Simulation summary

With GW (G0W0 from PBEsol), we obtain for B5AlN6 [No. 146] a calculated band-gap energy of 6.75 eV. Calculations on BiSbS3 [No. 5] with DFT-PBEsol yield a calculated band-gap energy of 0.73 eV.